First-principles data

- In₅AlN₆ in No. 8: PBEsol cell volume per atom 15 A^3/atom